DFT results

With LDA, we obtain for KNa2Au3SbAs (R3m) (remark: doubtful: it includes the strain energy of another functional's geometry) an energy of mixing ΔE_mix (reference states: KNa2Au3As2 and KNa2Au3Sb2, both in space group R-3m) of 3.809 meV atom⁻¹.